{"formula": "H-free amorphous silicon oxycarbide with 9 at.% C (Si42C10O64 model)", "case": "reaction Si-O + NH3 → Si-NH2 + H-O of one molecule with one Si-O bond, min. found across such bonds", "xc": "PBE0-D3(BJ) on r2SCAN+rVV10 geometries", "remark": "barely checked against measurements; the glass is a bond-switching model; probably about 0.2 eV too low, to judge by coupled cluster on molecules", "transition-state energy (relative to the free gas and the empty glass) [eV]": -0.47}
{"formula": "amorphous SiO2 with 4.1 OH per nm²", "case": "N atom (in C7H11NZr; bonded to 2 C and Zr; accepting an H bond from O) of the adsorbed product of the step O-H* + O-Zr(C5H5)(NMe2)2* → (O)2Zr(C5H5)(NMe2)* + HNMe2 (earlier: ZrCp(NMe2)3 binds at O-H and loses NMe2 as HNMe2), coverage 0.69 per nm²", "xc": "PBEsol ΔSCF on r2SCAN+rVV10 geometries", "remark": "its lab check passed, but had no case like this; one small patch, and a learned potential made the glass; the surface is metastable, as it has a lower form; the product may have lower forms", "core-level N 1s binding energy (from the vacuum level of the adsorbate-free surface, calibrated to one measured line) [eV]": 404.01}
{"formula": "the reaction Al(CH3CH(CH2)CH3)2* → Al(CH3CH(CH2)CH3)* + CH3CH(CH2)CH3* on Al-terminated γ-TiAl(110)", "xc": "rev-vdW-DF2", "remark": "this method missed its lab check; no saddle, as the path falls straight to the products; the top lies below the separated reactants or products", "energy of the proposed path's top above the adsorbed reactant [eV]": -0.01}
{"formula": "Si(111), with one H on each top Si atom, after replacing 7.8 H per nm² by F", "case": "reaction H(surface) + HF(g) → F(surface) + H2(g), 1.15 nm² cell", "xc": "r2SCAN+rVV10", "remark": "this method missed its lab check on metals", "mean reaction energy (from zero up to this coverage) [eV]": -0.98, "mean reaction energy (from 5.2 per nm² up to this coverage) [eV]": -0.93}
{"formula": "the gas-phase dissociative ionization e⁻ + AlCl2(OPh) → AlCl2⁺ + OPh + 2 e⁻", "xc": "PBE0-D3(BJ)//ωB97X-D3(BJ)", "remark": "not checked against measurements", "thermochemical threshold energy at 0 K [eV]": 11.81}
{"formula": "Se-substitutional Pb in freestanding ML 2H-WSe2", "xc": "r2SCAN+rVV10", "most stable charge with Fermi level in mid gap [e]": 0.00}
{"formula": "amorphous oxide of Ga and Zn in the atomic ratio 1:5", "case": "Zn atom (neighbours O at 1.87, 1.94 and 2.02 Å; nearest metal Zn at 2.65 Å; 2.05 Å from the defect) at an O vacancy (charge +1; the missing O was bonded to 1 Ga and 3 Zn; nearest metals Zn at 1.4 Å, Zn at 2.1 Å, Zn at 2.2 Å, Ga at 2.3 Å and Zn at 3.4 Å)", "xc": "HSE06 on r2SCAN geometries", "remark": "a learned potential made the glass; this form is never the stable one in HSE06", "net s spin on the atom (in its PAW sphere) [electrons]": 0.044, "net p spin on the atom (in its PAW sphere) [electrons]": 0.056, "net d spin on the atom (in its PAW sphere) [electrons]": 0.010}
{"formula": "hydrogenated amorphous silicon-carbon alloy (a-SiC:H) with 42 at.% H (model composition Si40C44H60)", "case": "one H2 molecule, diffusion bottleneck in a single cell, Si12C12 ring, centred 1.54 Å from the closest atom of the pristine glass, closest contact H···H at 1.50 Å", "xc": "r2SCAN+rVV10", "remark": "the glass is a bond-switching model", "length of the hop over the barrier [Å]": 4.4, "largest net move of an atom of the glass in the hop over the barrier [Å]": 0.3, "barrier of that single hop from its shallower side (at coarser settings) [eV]": 0.64, "barrier of that single hop from its deeper side (at coarser settings) [eV]": 0.87}